near-interfacial silicon vacancy in a SiO2/Si0.75Ge0.25 heterostructure ((001) orientation, Si0.75Ge0.25 strained in plane to match silicon), 3.5 Å into Si0.75Ge0.25 from interface 1, local environment 1 Ge + 3 Si | TASK (remark: one site in one model; shallow levels aren't counted; a nearby site is lower; a lower state of another sort isn't counted; includes a wider rearrangement of the stack) | equilibrium charge state with E_F = E_VBM of Si0.75Ge0.25: 0.00 e | favored charge state under n-type-limit conditions, E_F = E_C of Si0.75Ge0.25: -2 e